When a vacancy of Al in α-Al2O3 (R-3c) (charge -1, spin 1, about C1 symmetry, nucleus: Al with 6 O at 1.84 to 1.99 Å, 1.87 Å from the atom with the most spin, mean of 2 alike) is calculated with PBEsol on HSE06 geometries (remark: the isotropic part lacks core polarization), the isotropic ²⁷Al hyperfine coupling a is -7.98 MHz and the axial ²⁷Al hyperfine coupling b (A∥ = a + 2b) is 0.45 MHz. When interstitial C in wurtzite AlN (P63mc) (charge 0, spin 1, about Cs symmetry, nucleus: Al with 4 N at 1.87 to 1.90 Å, 4.59 Å from the atom with the most spin, mean of 2 alike) is calculated with PBEsol on HSE06 geometries (remark: the ground state is unsure; the isotropic part lacks core polarization), the isotropic ²⁷Al hyperfine coupling a is 6.76 MHz and the axial ²⁷Al hyperfine coupling b (A∥ = a + 2b) is 0.51 MHz. When Al on Si's site next to N on O's site in alpha-quartz SiO2 (P3221) (charge +1, spin 1/2, about C1 symmetry, nucleus: Al with 3 O at 1.66 to 1.95 Å and 1 N at 1.92 Å, part of the defect, 1.92 Å from the atom with the most spin) is calculated with HSE06 hybrid DFT (remark: the isotropic part lacks core polarization), the isotropic ²⁷Al hyperfine coupling a is -26.6 MHz and the axial ²⁷Al hyperfine coupling b (A∥ = a + 2b) is 1.35 MHz. When Al on Si's site next to Al on Si's site in diamond cubic Si (Fd-3m) (charge -1, spin 1/2, about D3d symmetry, nucleus: Al with 3 Si at 2.40 to 2.41 Å and 1 Al at 2.64 Å, part of the defect and with the most spin, mean of 2 alike) is calculated with r2SCAN on HSE06 geometries (remark: the isotropic part lacks core polarization), the isotropic ²⁷Al hyperfine coupling a is 59.7 MHz and the axial ²⁷Al hyperfine coupling b (A∥ = a + 2b) is 32.2 MHz. We ran HSE06 hybrid DFT on Al on La's site in hexagonal La2O3 (P-3m1) (charge +1, spin 1/2, about Cs symmetry, nucleus: Al with 4 O at 1.80 to 1.81 Å, part of the defect, 3.39 Å from the atom with the most spin) (remark: the isotropic part lacks core polarization) and found that its isotropic ²⁷Al hyperfine coupling a is -1.66 MHz and its axial ²⁷Al hyperfine coupling b (A∥ = a + 2b) is 0.49 MHz. When an Al-for-Si substitution in 4H-SiC (4H polytype, charge 0, spin 1/2, on the hexagonal site of Si, about C1 symmetry, nucleus: Al with 4 C at 1.97 to 2.01 Å, part of the defect, 2.01 Å from the atom with the most spin) is calculated with PBEsol on HSE06 geometries (remark: the cell is far too small for this state; sensitive to the k-mesh; rough, as it's sensitive to the k-mesh; the isotropic part lacks core polarization), the isotropic ²⁷Al hyperfine coupling a is -5.89 MHz and the axial ²⁷Al hyperfine coupling b (A∥ = a + 2b) is 2.78 MHz.